DFT results

transition-state theory on r2SCAN+rVV10 predicts that the reaction O-H* + WCl5 → O-WCl4* + HCl at a full inhibitor layer of bis(dimethylamino)dimethylsilane (bound by SiMe2(NMe2)2 + H* → SiC4H12N* + C2H7N; 2.1 per nm²) on amorphous SiO2 with 4.1 OH per 100 Å² of surface (1.45 nm² cell, gas at 10 Pa) (remark: not checked against measurements; one patch of a glass that a learned potential made; the slab has a lower form; with estimated vibrations) has an E_A (Arrhenius) for volatile product desorption at 400 °C of 0.34 eV, a log10 of the frequency factor for desorption of the gaseous product in s⁻¹ at 400 °C of 15.6 and a 400 °C desorption rate constant of the gaseous product, as log10(k/s⁻¹) of 13.0.